LiSrCuGeSe4 [I-4] / DD-r2SCANH with spin-orbit coupling / energy by which the lowest direct gap exceeds the band gap with the DD-r2SCANH functional: 0.00 eV
Fe2RhGe [F-43m], (110) facet / r2SCAN / E_vac − E_F: 4.72 eV
Cu3TcO4 [P-43m] / r2SCAN+U / energy gain of the lowest magnetic state found (collinear or noncollinear) over the trial's own order: 0.0 meV per magnetic atom / frozen-geometry noncollinear (NCL) energy gain: 0.0 meV per magnetic atom / energy lowering from the most stable collinear to a non-collinear spin structure: 0.0 meV per magnetic atom / E(lowest coplanar or collinear) − E(noncoplanar): 0.0 meV per magnetic atom / E_FM − E_min (minimum over collinear and non-collinear orders): 17 meV per magnetic atom / μ₀M (noncollinearity allowed): 0.00 T
NdInVN3 [Cmcm] / r2SCAN / density ρ: 5.55 g cm⁻³ / energy above the convex hull of competing phases: 430 meV per atom / D(E_F): 0.32 per eV per atom
RuTaO5 [P4/nmm] / r2SCAN+rVV10 (remark: the magnetic order is undecided) / site magnetic moment (max.): 0.40 Bohr magnetons / J_s: 0.00 T / modulus of the electron spin polarization P(E_F): 0.00 % / energy gain of the FM state over the most stable alternative spin configuration: -1 meV per magnetic atom
GeSe3 [P1] / r2SCAN+rVV10 / volume per atom: 27.3 Å^3/atom
BiRh3S6 [Pnma] / r2SCAN+rVV10 / volume per atom: 18.2 Å^3/atom
Rh4AsTe3 [Pmm2] / r2SCAN / shear modulus μ: 37 GPa / modulus of elasticity in tension: 102 GPa